{"formula": "zinc blende silicon carbide", "case": "aluminum incorporated on the silicon sublattice, total magnetization (μB): 1 for q = 0, 0 for q = -1", "xc": "DFT-HSE06", "remark": "such barriers missed their lab check, and real ones can be far lower", "classical electron trapping barrier from configuration-coordinate potential energy curves, defect charge 0 before capture [eV]": 1.28}
{"formula": "rutile stannic oxide", "sg": "P4_2/mnm", "case": "nitrogen incorporated on the oxygen sublattice, total magnetization (μB): 1 for q = 0, 0 for q = -1", "xc": "DFT-r2SCAN", "remark": "such barriers missed their lab check, and real ones can be far lower", "classical electron trapping barrier from configuration-coordinate potential energy curves, defect charge 0 before capture [eV]": 0.18, "Marcus barrier for electron capture in charge state 0 [eV]": 0.18, "Marcus hole-capture barrier, q = -1 [eV]": 0.12}
{"formula": "monoclinic hafnia", "sg": "P2_1/c", "case": "carbon incorporated on the oxygen sublattice paired with tin incorporated on the hafnium sublattice, 3-coordinate O site, mean O–Hf bond length 2.08 Å, spin-only moments 0 μB (charge +2) and 1 μB (charge +1), charge +2 in a higher-lying local minimum", "xc": "DFT-r2SCAN", "remark": "a lower electronic state was found; one charge is never the lowest (negative U); the host also self-traps holes; such barriers missed their lab check, and real ones can be far lower", "classical barrier for hole capture at charge state +1 (configuration-coordinate diagram) [eV]": 0.04, "Marcus hole-capture barrier, q = +1 [eV]": 0.01}
{"formula": "silicon", "case": "gold substitutional paired with a lithium interstitial, total magnetization (μB): 1 for q = -1, 0 for q = -2", "xc": "DD-r²SCAN", "remark": "the carrier changes its orbital on the way; such barriers missed their lab check, and real ones can be far lower", "classical electron trapping barrier from configuration-coordinate potential energy curves, defect charge -1 before capture [eV]": 0.01, "Marcus barrier for electron capture in charge state -1 [eV]": 0.01}
{"formula": "aluminum nitride", "case": "magnesium incorporated on the aluminum sublattice paired with an aluminum vacancy, total magnetization (μB): 2 for q = 0, 3 for q = -1", "xc": "HISS", "remark": "the spin is unsure; may be a broken-symmetry spin state; the carrier changes its orbital on the way; such barriers missed their lab check, and real ones can be far lower", "classical barrier for hole capture at charge state -1 (configuration-coordinate diagram) [eV]": 0.51, "Marcus hole-capture barrier, q = -1 [eV]": 0.68}
{"formula": "alpha-quartz silicon dioxide", "sg": "P3_221", "case": "hafnium incorporated on the silicon sublattice paired with a fluorine interstitial, μ_tot(q = 0) = 1 μB, μ_tot(q = -1) = 0 μB, q = 0 in a metastable atomic configuration", "xc": "DFT-r2SCAN", "remark": "such barriers missed their lab check, and real ones can be far lower", "classical electron trapping barrier from configuration-coordinate potential energy curves, defect charge 0 before capture [eV]": 1.18}
{"formula": "tetragonal STO", "sg": "I4/mcm", "case": "ruthenium incorporated on the titanium sublattice, total magnetization (μB): 1 for q = -1, 0 for q = -2", "xc": "DD-r²SCAN", "remark": "the carrier changes its orbital on the way; depends on the cell's size; may include a distortion of the host itself; such barriers missed their lab check, and real ones can be far lower", "classical electron trapping barrier from configuration-coordinate potential energy curves, defect charge -1 before capture [eV]": 0.01, "Marcus barrier for electron capture in charge state -1 [eV]": 0.01, "Marcus hole-capture barrier, q = -2 [eV]": 2.19}
{"formula": "zinc(II) oxide", "case": "copper incorporated on the zinc sublattice paired with a zinc vacancy, total magnetization (μB): 4 for q = +1, 3 for q = 0", "xc": "HISS", "remark": "the spin is unsure; from an extrapolated curve; such barriers missed their lab check, and real ones can be far lower", "classical electron trapping barrier from configuration-coordinate potential energy curves, defect charge +1 before capture [eV]": 0.46}
{"formula": "corundum (aluminum oxide)", "case": "carbon incorporated on the oxygen sublattice, total magnetization (μB): 2 for q = 0, 1 for q = -1", "xc": "DFT-r2SCAN", "remark": "such barriers missed their lab check, and real ones can be far lower", "classical electron trapping barrier from configuration-coordinate potential energy curves, defect charge 0 before capture [eV]": 1.33, "Marcus barrier for electron capture in charge state 0 [eV]": 1.37, "classical barrier for hole capture at charge state -1 (configuration-coordinate diagram) [eV]": 0.60, "Marcus hole-capture barrier, q = -1 [eV]": 0.48}
{"formula": "monoclinic ZrO2", "sg": "P21/c", "case": "Ba on Zr's site, net spin 1 μB at charge -1 and 0 μB at charge -2", "xc": "HISS", "remark": "one charge is never the lowest (negative U); such barriers missed their lab check, and real ones can be far lower", "classical electron trapping barrier from configuration-coordinate potential energy curves, defect charge -1 before capture [eV]": 0.76, "Marcus barrier for electron capture in charge state -1 [eV]": 1.02}
{"formula": "bixbyite indium(III) oxide", "sg": "Ia-3", "case": "manganese incorporated on the indium sublattice, 6-coordinate In site, mean In–O bond length 2.18 Å, spin-only moments 3 μB (charge +1) and 4 μB (charge 0), charge 0 in a higher-lying local minimum", "xc": "DD-r²SCAN", "remark": "such barriers missed their lab check, and real ones can be far lower", "classical electron trapping barrier from configuration-coordinate potential energy curves, defect charge +1 before capture [eV]": 0.00, "Marcus barrier for electron capture in charge state +1 [eV]": 0.00}
{"formula": "argutite (germania)", "case": "oxygen vacancy, total magnetization (μB): 0 for q = +2, 1 for q = +1", "xc": "DFT-HSE06", "remark": "one charge is never the lowest (negative U); such barriers missed their lab check, and real ones can be far lower", "classical barrier for hole capture at charge state +1 (configuration-coordinate diagram) [eV]": 0.38}
{"formula": "cubic yttria", "case": "vanadium incorporated on the yttrium sublattice, Y sublattice position coordinated by 6 O atoms, mean separation 2.28 Å, total spin magnetization 2 μB (charge state 0), 3 μB (charge state -1)", "xc": "DFT-r2SCAN", "remark": "from an extrapolated curve; such barriers missed their lab check, and real ones can be far lower", "classical electron trapping barrier from configuration-coordinate potential energy curves, defect charge 0 before capture [eV]": 0.00}
{"formula": "2H-WS2", "sg": "P63/mmc", "case": "interstitial H, net spin 0 μB at charge +1 and 1 μB at charge 0, in a metastable form at charge +1", "xc": "DFT-HSE06", "remark": "one vibration describes it poorly; from an extrapolated curve; such barriers missed their lab check, and real ones can be far lower", "classical electron trapping barrier from configuration-coordinate potential energy curves, defect charge +1 before capture [eV]": 0.04, "Marcus barrier for electron capture in charge state +1 [eV]": 0.01, "Marcus hole-capture barrier, q = 0 [eV]": 0.02}
{"formula": "zinc-blende GaSb", "sg": "F-43m", "case": "Sb on Ga's site, net spin 0 μB at charge +2 and 1 μB at charge +1", "xc": "DD-r²SCAN", "remark": "from an extrapolated curve; such barriers missed their lab check, and real ones can be far lower", "classical electron trapping barrier from configuration-coordinate potential energy curves, defect charge +2 before capture [eV]": 0.44}
{"formula": "HfZrO4", "sg": "Pc", "case": "N on O's site, on the O site with 2 Hf + 2 Zr neighbours at a mean 2.19 Å, net spin 1 μB at charge 0 and 0 μB at charge -1, in a metastable form at charge 0", "xc": "DD-r²SCAN", "remark": "one charge is never the lowest (negative U); the host also self-traps holes; from an extrapolated curve; such barriers missed their lab check, and real ones can be far lower", "classical barrier for hole capture at charge state -1 (configuration-coordinate diagram) [eV]": 0.15}